Computed values

r²SCAN run on LiSr2RuO6 in I4/m, (100) surface, 8.2 Å film (remark: doubtful: the cells may differ in a second way, such as a distortion that only some of them made, so their differences needn't come from the stated change) finished: work function φ = 5.5 eV